Calculated properties

| Compound | Space group | System | Functional | Remark | Result |
|---|---|---|---|---|---|
| cubic antiperovskite Ba3NSb | Pm-3m | - | DFT (PBE) | doubtful | lowest optical phonon frequency at Γ (imaginary shown as negative) -137.2 1/cm |
| RhPtAl2 | P4/mmm | -2.25% biaxial strain parallel to (001), zero out-of-plane strain | DFT (PBEsol) | - | lowest optical phonon frequency at Γ (imaginary shown as negative) 115.8 1/cm |
| Hg5STe4 | R3m | - | Stillinger-Weber (force field) | - | lowest optical phonon frequency at Γ (imaginary shown as negative) 22.13 1/cm |
| TiTaNbRu3 | Pmm2 | - | PET-OMAD-S (machine-learned potential) | - | lowest optical phonon frequency at Γ (imaginary shown as negative) 66.17 1/cm |
| CdHgSeTe | P3m1 | -0.5% uniaxial strain along [0001] | DFT (PBEsol) | - | lowest optical phonon frequency at Γ (imaginary shown as negative) 25.14 1/cm |
| Ti4NbN5 | I4/m | - | GFN1-xTB (tight binding) | - | lowest optical phonon frequency at Γ (imaginary shown as negative) 149.2 1/cm |
| Ba2ZrTiO6 | P4mm | on the lattice of Pb2ZrTiO6 | DFT-LDA | - | lowest optical phonon frequency at Γ (imaginary shown as negative) -76.31 1/cm; orientationally averaged electronic relative permittivity ε_r,∞ 5.552; n_avg (long-wavelength limit, mean over directions) 2.356; birefringence (n_e − n_o) -0.094 |
| HgCd2STe2 | P3m1 | - | r2SCAN meta-GGA | - | lowest optical phonon frequency at Γ (imaginary shown as negative) 20.81 1/cm |
| Cd2STe | R3m | - | DFT-LDA | - | lowest optical phonon frequency at Γ (imaginary shown as negative) 32.54 1/cm |
| plumbous chloride | - | 2D sheet, biaxial in-plane strain ε = +3% | WC | - | lowest optical phonon frequency at Γ (imaginary shown as negative) 77.19 1/cm |
| TaNbP2 | Imm2 | -0.5% uniaxial strain along [100] | DFT (PBEsol) | doubtful: the k-mesh, or the interpolation on it, may be too coarse | lowest optical phonon frequency at Γ (imaginary shown as negative) 162.2 1/cm |
| HfZrTi2S8 | Cmm2 | - | DFT (PBE) | - | lowest optical phonon frequency at Γ (imaginary shown as negative) 45.68 1/cm |
| SnSi3O8 | C2/m | +2% biaxial strain parallel to (010), zero out-of-plane strain | DFT (PBEsol) | - | lowest optical phonon frequency at Γ (imaginary shown as negative) 134.8 1/cm; orientationally averaged electronic relative permittivity ε_r,∞ 3.827; n_avg (long-wavelength limit, mean over directions) 1.956 |
| Ga2AlP2Sb | Cm | - | PET-MAD-S 1.6 (machine-learned potential) | - | lowest optical phonon frequency at Γ (imaginary shown as negative) 78.68 1/cm |
| K2LiSb | Cmcm | - | PET-OMAD-S (machine-learned potential) | - | lowest optical phonon frequency at Γ (imaginary shown as negative) 58.29 1/cm |
| wurtzite mercury(II) telluride | P63mc | +1.5% isotropic strain within the (11-20) plane | Stillinger-Weber (force field) | - | lowest optical phonon frequency at Γ (imaginary shown as negative) 37.56 1/cm |
| InGa2P2As | P3m1 | under 2 GPa | PET-MAD-S 1.6 (machine-learned potential) | - | lowest optical phonon frequency at Γ (imaginary shown as negative) 47.46 1/cm |
| LiCuO2 | C2/m | at 2.5 GPa | optB88-vdW | - | lowest optical phonon frequency at Γ (imaginary shown as negative) 189.5 1/cm |
| half-Heusler MnPtSn | - | - | MACE-MPA-0 (machine-learned potential) | - | lowest optical phonon frequency at Γ (imaginary shown as negative) 144.6 1/cm |
| LiPd2Cu | Fm-3m | - | DFT (PBE) | doubtful: differences from other cells or methods may come from unequal k-meshes, smearings or other settings | lowest optical phonon frequency at Γ (imaginary shown as negative) 138.2 1/cm |
| AuScTe2 | P-3m1 | - | PET-OMat-S (machine-learned potential) | - | lowest optical phonon frequency at Γ (imaginary shown as negative) 36.68 1/cm |
| HfSSe | P2/m | +1.5% isotropic strain within the (100) plane | MACE-MPA-0+D3(BJ) (machine-learned potential) | - | lowest optical phonon frequency at Γ (imaginary shown as negative) 52.90 1/cm |
| Ge3Si | R3m | +3.6% shear strain between [0001] and [11-20] | DFT (PBEsol) | - | lowest optical phonon frequency at Γ (imaginary shown as negative) 64.19 1/cm |
| YH2F | P4/mmm | - | DFT (PBEsol) | doubtful | lowest optical phonon frequency at Γ (imaginary shown as negative) -231.5 1/cm |
| Mg3MnZn2O6 | P3m1 | - | MACE-MPA-0 (machine-learned potential) | not the ground state | lowest optical phonon frequency at Γ (imaginary shown as negative) 55.93 1/cm |
| LaLuAl2O6 | R32 | - | DFT (PBEsol) | - | lowest optical phonon frequency at Γ (imaginary shown as negative) -124.4 1/cm |
| cubic Laves phase Au2Pb | - | - | r2SCAN meta-GGA | - | lowest optical phonon frequency at Γ (imaginary shown as negative) -25.01 1/cm |
| Au4Cu2Pd3In3 | P3m1 | - | MACE-MPA-0 (machine-learned potential) | - | lowest optical phonon frequency at Γ (imaginary shown as negative) 29.33 1/cm |
| Pb3Ge2Sn | P3m1 | - | MACE-MPA-0 (machine-learned potential) | doubtful: it relaxed to a cell whose proportions differ from the given one's by over 8% | lowest optical phonon frequency at Γ (imaginary shown as negative) 11.76 1/cm |
| B20 RuGe | P213 | +0.75% biaxial strain in the (001) plane | DFT (PBEsol) | - | lowest optical phonon frequency at Γ (imaginary shown as negative) 115.3 1/cm |
| Y2ScInN4 | I4/mmm | - | DFT (PBE) | - | lowest optical phonon frequency at Γ (imaginary shown as negative) 94.63 1/cm |
| epsilon-iron monosilicide | P213 | uniaxial strain ∥ [001]: -1% | SevenNet-0 (machine-learned potential) | - | lowest optical phonon frequency at Γ (imaginary shown as negative) 115.9 1/cm |